Computed values

PBE+D3(BJ) gives BiSbSe3 in C2/m (remark: doubtful: the gap is so narrow that the bands may be crossed or inverted) a calculated smallest valence-to-conduction band gap at the same k-point of 0.148 eV. PBE gives Ti4NiPt3Si4 in P-43m, no. 215 a mean atomic volume of 16.4 Å³/atom. PET-OMat-S+D3(BJ) (machine-learned potential) gives the (110) surface of chalcopyrite ZnGeP2 in I-42d (5.8 Å film) a surface formation energy of 1.05 J/m2. PBE+D3(BJ) predicts that Sb2SeTe2 in P1, no. 1 has a lattice constant a of 4.190 Å, a b lattice parameter of 7.257 Å and a c-axis lattice parameter of 10.08 Å. LDA predicts that a (11-20) slab of AlGaP2 in P3m1, no. 156 (9.7 Å film) has an ionization potential of 5.80 eV. r2SCAN gives a (1 1 1) slab of IrSi2 in Fm-3m, no. 225 (9.8 Å film) a surface formation energy of 1.18 J/m2. PET-OMat-S+D3(BJ) (machine-learned potential) predicts that Ga at the Si position (Ga_Si) (next to 1 Pd, 3 Pt and 5 Ti) in Ti2PtPdSi2 in Pmn21, no. 31 (1 in 8) has a substitution energy E_sub of 0.89 eV. revPBE gives a two-dimensional crystal of HfTe2 in P-3m1, no. 164 (1 layer) (remark: doubtful: it includes the strain energy of another functional's geometry) a formation energy from the elements of -0.86 eV/atom. PBE predicts that the (11-20) surface of SrCaSTe in R3m (4.4 Å film) has an avg. NN distance rNN of 2.790 Å, a film thickness measured between the outermost atomic centers of 2.925 Å and a minimum distance between any two atoms of 2.652 Å. AM05 gives Y2Sc2InN5 in R-3m, no. 166 (remark: doubtful) a one-third of the trace of the high-frequency dielectric tensor of 10.47 and a polarization-averaged long-wavelength refractive index of 3.235. HSE06@PBE gives InGaSe2 in P3m1, no. 156 a calculated smallest valence-to-conduction band gap at the same k-point of 0.988 eV. PBE gives the (010) surface of CaHgF4 in Cmmm (11.1 Å film) a CBM depth below vacuum of 5.13 eV. PBEsol gives the (100) surface of In2GaAl2Sb5 in Imm2 (6.8 Å film) an ionization potential of 4.71 eV. HSE06@PBE predicts that a (11-20) slab of LiNbS3 in R3c, no. 161 (12.6 Å film) has a calculated electronic band gap of 1.89 eV. PBEsol predicts that a neutral W vacancy (V_W) in W2C in Pbcn, no. 60 (24-atom cell) has a mean outward displacement of first-shell atoms from the defect site of -0.070 Å and a max. displacement of host atoms of 0.129 Å. PET-OMAD-S (machine-learned potential) predicts that SiGe3C4 in P-43m, no. 215 has a mean atomic volume of 11.5 Å³/atom. revTPSS gives Ti2NbVSi8 in Pmm2 a near-Fermi-level density of states (DOS, window half-width ≈ 0.4 eV) of 0.421 states/eV per atom. RPBE gives a (0 1 0) slab of orthorhombic NiGe (6.9 Å film) a calculated electronic band gap of 0.00 eV. LDA predicts that a neutral Cu-on-Si antisite in Cu2ZnSiSe4 in I-4 (32-atom cell, from the pure elements) (remark: doubtful: it includes the strain energy of another functional's geometry) has a ΔEf of 1.67 eV. PBE+D3(BJ) gives a (1 1 0) slab of Mg3ZnO4 in P4/mmm, no. 123 (8.5 Å film) (remark: doubtful: it includes the strain energy of another functional's geometry) a surface formation energy of 1.41 J/m2. PBE gives Mn at the Ru position (Mn_Ru) in half-Heusler TaRuSb (1 in 8) (remark: doubtful: the moment doesn't fit the electron count, so bands are partly filled on this k-mesh) a calculated largest spacing between adjacent energy levels near the Fermi level of 0.260 eV and a calculated occupied-unoccupied gap of 0.000 eV. HSE06@PBE predicts that a (1 0 0) slab of Al5PAs4 in I-4, no. 82 (17.8 Å film) has a CBM depth below vacuum of 4.19 eV. LDA gives InSb3Te6 in Cm, no. 8 (remark: doubtful) a near-Fermi-level density of states (DOS, window half-width ≈ 0.2 eV) of 0.109 states/eV per atom. PBE gives Li2Au5 in C2/m, no. 12 a near-Fermi-level density of states (DOS, window half-width ≈ 0.2 eV) of 0.278 states/eV per atom.